formula & functional & d(Ti–Cl) in the adsorbate [Å] \\
\hline
Ti(CH₃)Cl on Al-terminated Al₃Ti(110) & rev-vdW-DF2 & 2.35 \\